TaBr/Al3Ta(110) (Al-terminated, Al precoverage 6.5 nm⁻²), supercell area of 1.4 nm²
functional: r2SCAN+rVV10//rev-vdW-DF2
remark: the same calculation in rev-vdW-DF2 missed its lab check on clean surfaces
formation energy, ΔE_form, using solid Ta, HBr gas and H2 gas as references: -0.84 eV
adsorption energy difference from the bare surface (positive if weaker): -0.51 eV

O interstitial near the amorphous Hf0.5Zr0.5O2/amorphous SiO2 interface, amorphous Hf0.5Zr0.5O2 layer, 5.8 Å away from interface 2, bonded to 2 oxygen when the charge is +2, and to 1 hafnium and 2 zirconium when it is -2, Fermi level at the top of the valence band of amorphous Hf0.5Zr0.5O2, with respect to O2 molecules
functional: HISS
remark: one site in one model; not checked against measurements
formation energy for a defect charge of 0: 0.82 eV

interstitial hydrogen near the interface of a HfO2/SiO2 stack on Si0.75Ge0.25(001) strained to the Si lattice, 0.3 Å into the amorphous SiO2 from interface 4, the lower (001) face of Si0.75Ge0.25 against SiO2, bonded to 1 O at charge +1, bonded to 1 Si at charge -1, Fermi level at the VBM of Si0.75Ge0.25, against H2 molecules
functional: HISS
remark: one site in one model; its depth differs with its charge; not checked against measurements
formation energy for a defect charge of +1: 0.03 eV

V_Ga near the SiO2/Al0.25Ga0.75N interface on the polar faces of Al0.25Ga0.75N, 0.8 Å into the Al0.25Ga0.75N from interface 1, the metal face, (0001), of Al0.25Ga0.75N against SiO2, at a site bonded to 3 N + 1 O, Fermi level at the VBM of Al0.25Ga0.75N, against α-Ga
functional: HISS
remark: one site in one model; includes a wider rearrangement of the stack; a hybrid's energy for a metal is a doubtful reference; not checked against measurements
formation energy for a defect charge of +2: 1.53 eV
formation energy for a defect charge of +1: 3.84 eV
formation energy for a defect charge of 0: 6.67 eV
formation energy for a defect charge of -2: 11.77 eV

near-interface N_O in an a-HfO2/a-InGa3Zn2O8 stack, 0.6 Å into the amorphous InGa3Zn2O8 from interface 1, at a site bonded to 1 Ga + 1 Hf + 1 Zn, Fermi level at the VBM of amorphous InGa3Zn2O8, against N2 molecules and O2 molecules
functional: r²SCAN
remark: one site in one model; includes a wider rearrangement of the stack; not converged with the cell's size; not checked against measurements
formation energy for a defect charge of +4: -1.76 eV
formation energy for a defect charge of +3: -0.62 eV
formation energy for a defect charge of +2: 0.75 eV
formation energy for a defect charge of +1: 2.61 eV

NH2 adsorbed on Mo(110) precovered with 6.2 I per nm², 1.12 nm² cell
functional: optB88-vdW//rev-vdW-DF2
remark: the same calculation in rev-vdW-DF2 missed its lab check on clean surfaces
formation energy ΔE_f with respect to gaseous NH3 and H2: -0.88 eV
adsorption energy difference from the bare surface (positive if weaker): 0.38 eV

O interstitial near the amorphous Al2O3/amorphous In3GaZn2O8 interface, 2.7 Å into the amorphous In3GaZn2O8 from interface 1, bonded to 1 In + 1 O + 1 Zn at charge +1, bonded to 2 Ga + 1 In at charge -2, Fermi level at the VBM of amorphous In3GaZn2O8, against O2 molecules
functional: HSE06
remark: one site in one model; the defect moves or rebonds away from this site; not converged with the cell's size; not checked against measurements
formation energy for a defect charge of 0: 0.95 eV

CCO adsorbate on the Al/Ru-terminated RuAl(110) facet
functional: optB88-vdW//rev-vdW-DF2
remark: the same calculation in rev-vdW-DF2 missed its lab check
formation energy taking CH4(g), H2O(g) and H2(g) as reference states: 2.81 eV

CNH adsorbed on Al/Cu-terminated θ-CuAl2(101)
functional: RPBE//rev-vdW-DF2
remark: the same calculation in rev-vdW-DF2 missed its lab check
formation energy taking CH4(g), NH3(g) and H2(g) as reference states: 2.93 eV

O-site N in amorphous In-Zn mixed oxide ([In]:[Zn] = 5:1), mean over 5 sites with 4 In around the defect's anion, Fermi level at the conduction band minimum, against ½N2 and ½O2
functional: HSE06
remark: a learned potential made the glass; not checked against measurements, and a related check on crystals missed
energy of formation for charge state -1: 4.45 eV

CH3NC(CH2)NCH2 adsorbate on Al/Cu-terminated η2-CuAl(001) slab (axes b < c < a)
functional: rev-vdW-DF2
remark: this method missed its lab check
formation energy taking CH4(g), NH3(g) and H2(g) as reference states: 3.47 eV

interstitial In near the interface of amorphous Al2O3 on amorphous InGa3Zn2O8, 1.7 Å into the amorphous InGa3Zn2O8 from interface 1, bonded to 5 O at charge +3, bonded to 3 O + 1 Zn at charge +1, Fermi level at the VBM of amorphous InGa3Zn2O8, against tetragonal In
functional: HISS
remark: one site in one model; not converged with the cell's size; a hybrid's energy for a metal is a doubtful reference; not checked against measurements
formation energy for a defect charge of +2: -5.21 eV